Computed values

MACE-MPA-0 (machine-learned potential) run on NaCd2GaO4 (I-42m) finished: ΔHf = -1.57 eV atom⁻¹
r2SCAN+rVV10 run on AgNiAu3Sn (R3m) finished: ΔHf = 0.10 eV atom⁻¹